Simulation summary

When [Sn(C3H2O4)2(H2O)2] dissolved in water (octahedral, singlet, ligand bound by 4 carboxyl O; ligand, in any protonation state: malonate) is calculated with B3LYP-D4/C-PCM with no outer waters, the minimum Sn–O_carboxyl bond distance is 2.039 Å, the longest bond distance between Sn and a carboxyl O of the ligand is 2.053 Å and the Sn–OH2 bond length is 2.168 Å.